Computed values

## gas-phase ligand exchange between B(CH₃)₃ and Si₂H₆ to form BH(CH₃)₂ and CH₃SiH₂SiH₃
PW6B95-D3(BJ)//ωB97X-D3(BJ) results
remark: not checked against measurements
enthalpy of reaction at 298 K: 12.1 kJ/mol

## the reaction SiCl2* → SiCl* + Cl* on Ni-terminated δ-Ni2Si(100) (axes b < a < c)
rev-vdW-DF2 results
remark: not checked against measurements
surface reaction energy ΔE, each adsorbate in its own cell: -0.13 eV